DFT results

formula	space group	system	functional	unit-cell edge length a [Å]	lattice parameter c [Å]	ρ [g/cm³]	⟨d_NN⟩ [Å]	Li-site bond length averaged over the 6 nearest neighbours [Å]
LiSc2BiO6	R3	at 8 GPa	r2SCAN meta-GGA	5.284	14.14	5.857	2.038	2.156